SCAN run on CoMnSb in I-4m2 (remark: not the ground state; doubtful: it includes the strain energy of another functional's geometry) finished: ΔE_f = -0.15 eV/atom
vdW-DF-C09 run on Al2 F9 Ga1 in P4/mmm, tetragonal (remark: doubtful: it includes the strain energy of another functional's geometry) finished: ΔE_f = -3.34 eV/atom